Computed values

Crystal, Symmetry, Case, Functional, Remark, Result
Ta2O5, Cmmm, -1.5% biaxial strain in the (010) plane, DFT-LDA, doubtful, electron band mass 0.38 mₑ
YGa₅, P6/mmm, -, MACE-MPA-0 (machine-learned potential), -, heat of formation -0.18 eV/atom
MgSnAs2, R3m, "+1.5% uniaxial strain along [11-20], other dimensions held", r2SCAN+D3(BJ), -, computed bandgap 0.00 eV
W₃MoS₄Se₄, Cm, "(100)-plane biaxial strain: +1.6%, cell clamped out of plane", PBE0@PBE, -, computed direct band gap 2.550 eV
Hf₂ZrNbO₈, Pmm2, -, DFT (PBE), -, distance from oxygen to the furthest atom in its first coordination sphere 2.075 Å
defect chalcopyrite ZnGa₂Se₄, -, -, DFT (PBE), -, mean atomic volume 25.0 Å^3/atom
HfWSiGeO₈, Imm2, -, DFT (PBEsol), -, heat of formation -2.44 eV/atom
Mg₄Sb₂Se, P4/mmm, -, DFT-LDA, without LO-TO splitting, maximum zone-center phonon frequency (no LO-TO splitting) 282 cm-1